First-principles data

Calculations on thorium copper phosphide (ThCu2P2) [P-3m1, No. 164] with r2SCAN yield a volumetric mass density of 7.75 g/cm³ and a cohesive energy per atom of 4.98 eV atom⁻¹.
With r2SCAN, we obtain for Ca3(CN2)S2 [P63/mmc] a volumetric mass density of 2.46 g/cm³, a decomposition energy ΔEd (compound minus competing phases) of 28 meV/atom and a cohesive energy per atom of 5.38 eV atom⁻¹.